Simulation summary

formula; space group; functional; result
GaLi₃K₂O₄; P2₁/c; r2SCAN + SOC; "spin splitting of the valence band 0.00 meV; valence-band spin-splitting coefficient α 0.00 eV Å; spin-orbit-induced spin splitting in the conduction band 0.00 meV; conduction-band spin-splitting coefficient α 0.00 eV Å"
ordered SrSn₀.₅Ge₀.₅Se₂; P2/m; r2SCAN + SOC; "spin splitting of the valence band 0.00 meV; valence-band spin-splitting coefficient α 0.00 eV Å; spin-orbit-induced spin splitting in the conduction band 0.00 meV; conduction-band spin-splitting coefficient α 0.00 eV Å"
Mg2Ga2S5; P-3m1; r2SCAN + SOC; "spin splitting of the valence band 0.00 meV; valence-band spin-splitting coefficient α 0.00 eV Å; spin-orbit-induced spin splitting in the conduction band 0.00 meV; conduction-band spin-splitting coefficient α 0.00 eV Å"
Ag₂Ca₃F₈; P2/m; r2SCAN + SOC; "spin splitting of the valence band 0.00 meV; valence-band spin-splitting coefficient α 0.00 eV Å; spin-orbit-induced spin splitting in the conduction band 0.00 meV; conduction-band spin-splitting coefficient α 0.00 eV Å"
MgPb₂Ba₃O₆; P3̄m1; r2SCAN + SOC; "spin splitting of the valence band 0.00 meV; valence-band spin-splitting coefficient α 0.00 eV Å; spin-orbit-induced spin splitting in the conduction band 0.00 meV; conduction-band spin-splitting coefficient α 0.00 eV Å"
wadeite (ZrK₂Si₃O₉); -; r2SCAN + SOC; "spin splitting of the valence band 0.00 meV; valence-band spin-splitting coefficient α 0.00 eV Å; spin-orbit-induced spin splitting in the conduction band 0.00 meV; conduction-band spin-splitting coefficient α 0.00 eV Å"
gamma-calcium sulfate; P6₄22; r2SCAN + SOC; "spin splitting of the valence band 0.00 meV; spin-orbit-induced spin splitting in the conduction band 0.00 meV"
C₁₃H₁₂O₂S₂; P2₁; r2SCAN + SOC; "spin splitting of the valence band 3 meV; spin-orbit-induced spin splitting in the conduction band 1 meV"
NaTlSnF6; P312; r2SCAN + SOC; "spin splitting of the valence band 1 meV; spin-orbit-induced spin splitting in the conduction band 8 meV; conduction-band spin-splitting coefficient α 0.15 eV Å"
Mg2SeS; R-3m; r2SCAN + SOC; "spin splitting of the valence band 0.00 meV; valence-band spin-splitting coefficient α 0.00 eV Å; spin-orbit-induced spin splitting in the conduction band 0.00 meV; conduction-band spin-splitting coefficient α 0.00 eV Å"
CsCuTiSe3; P21/m; r2SCAN + SOC; "spin splitting of the valence band 0.00 meV; valence-band spin-splitting coefficient α 0.00 eV Å; spin-orbit-induced spin splitting in the conduction band 0.00 meV; conduction-band spin-splitting coefficient α 0.00 eV Å"
Bi₂Ba₃; R3̄c; r2SCAN + SOC; "spin splitting of the valence band 0.00 meV; valence-band spin-splitting coefficient α 0.00 eV Å; spin-orbit-induced spin splitting in the conduction band 0.00 meV; conduction-band spin-splitting coefficient α 0.00 eV Å"
GaInBa₂O₅; Cmc2₁; r2SCAN + SOC; "spin splitting of the valence band 66 meV; spin-orbit-induced spin splitting in the conduction band 0.00 meV"
ordered Ba₁.₅Sr₀.₅YSbO₆; R3; r2SCAN + SOC; "spin splitting of the valence band 0.00 meV; spin-orbit-induced spin splitting in the conduction band 0.00 meV"
ordered Rb₂AgSb₀.₅As₀.₅; Amm2; r2SCAN + SOC; "spin splitting of the valence band 5 meV; spin-orbit-induced spin splitting in the conduction band 0.00 meV; conduction-band spin-splitting coefficient α 0.12 eV Å"
Cd₂Fr₂Te₃; C2/m; r2SCAN + SOC; "spin splitting of the valence band 0.00 meV; valence-band spin-splitting coefficient α 0.00 eV Å; spin-orbit-induced spin splitting in the conduction band 0.00 meV; conduction-band spin-splitting coefficient α 0.00 eV Å"
Ba5(AsO4)2(SO4)S; Pm; r2SCAN + SOC; "spin splitting of the valence band 0.00 meV; spin-orbit-induced spin splitting in the conduction band 0.00 meV"
RbK2AcF6; C2/m; r2SCAN + SOC; "spin splitting of the valence band 0.00 meV; valence-band spin-splitting coefficient α 0.00 eV Å; spin-orbit-induced spin splitting in the conduction band 0.00 meV; conduction-band spin-splitting coefficient α 0.00 eV Å"
thortveitite (scandium disilicate); -; r2SCAN + SOC; "spin splitting of the valence band 0.00 meV; valence-band spin-splitting coefficient α 0.00 eV Å; spin-orbit-induced spin splitting in the conduction band 0.00 meV; conduction-band spin-splitting coefficient α 0.00 eV Å"
K₅AsS₄F₂; Amm2; r2SCAN + SOC; "spin splitting of the valence band 0.00 meV; spin-orbit-induced spin splitting in the conduction band 0.00 meV"
RbBr₂F₁₁; I4/mcm; r2SCAN + SOC; "spin splitting of the valence band 0.00 meV; valence-band spin-splitting coefficient α 0.00 eV Å; spin-orbit-induced spin splitting in the conduction band 0.00 meV; conduction-band spin-splitting coefficient α 0.00 eV Å"
AlBiO₃; R3m; r2SCAN + SOC; "spin splitting of the valence band 0.00 meV; spin-orbit-induced spin splitting in the conduction band 32 meV; conduction-band spin-splitting coefficient α 0.60 eV Å"
CePbNa₂Se₄; P2/m; r2SCAN + SOC; "spin splitting of the valence band 0.00 meV; valence-band spin-splitting coefficient α 0.00 eV Å; spin-orbit-induced spin splitting in the conduction band 0.00 meV; conduction-band spin-splitting coefficient α 0.00 eV Å"
C₁₉H₁₅N₃; P1̄; r2SCAN + SOC; "spin splitting of the valence band 0.00 meV; valence-band spin-splitting coefficient α 0.00 eV Å; spin-orbit-induced spin splitting in the conduction band 0.00 meV; conduction-band spin-splitting coefficient α 0.00 eV Å"
AgLiGeO₃; Pnma; r2SCAN + SOC; "spin splitting of the valence band 0.00 meV; valence-band spin-splitting coefficient α 0.00 eV Å; spin-orbit-induced spin splitting in the conduction band 0.00 meV; conduction-band spin-splitting coefficient α 0.00 eV Å"
MgNa₄Ge₂Se₆; C2; r2SCAN + SOC; "spin splitting of the valence band 51 meV; spin-orbit-induced spin splitting in the conduction band 7 meV"
HCl; Cmc21; r2SCAN + SOC; "spin splitting of the valence band 0.00 meV; spin-orbit-induced spin splitting in the conduction band 0.00 meV"
GaPb₂CsF₈; P1̄; r2SCAN + SOC; "spin splitting of the valence band 0.00 meV; valence-band spin-splitting coefficient α 0.00 eV Å; spin-orbit-induced spin splitting in the conduction band 0.00 meV; conduction-band spin-splitting coefficient α 0.00 eV Å"
GaLiRb₂Cl₆; P3̄m1; r2SCAN + SOC; "spin splitting of the valence band 0.00 meV; valence-band spin-splitting coefficient α 0.00 eV Å; spin-orbit-induced spin splitting in the conduction band 0.00 meV; conduction-band spin-splitting coefficient α 0.00 eV Å"
BiCsSe₂; R3m; r2SCAN + SOC; "spin splitting of the valence band 63 meV; spin-orbit-induced spin splitting in the conduction band 0.00 meV; conduction-band spin-splitting coefficient α 0.05 eV Å"
ZnAg₂Ba₂O₂Se₂; Cmce; r2SCAN + SOC; "spin splitting of the valence band 0.00 meV; valence-band spin-splitting coefficient α 0.00 eV Å; spin-orbit-induced spin splitting in the conduction band 0.00 meV; conduction-band spin-splitting coefficient α 0.00 eV Å"
CuBiGe₂O₆; C2/c; r2SCAN + SOC; "spin splitting of the valence band 0.00 meV; valence-band spin-splitting coefficient α 0.00 eV Å; spin-orbit-induced spin splitting in the conduction band 0.00 meV; conduction-band spin-splitting coefficient α 0.00 eV Å"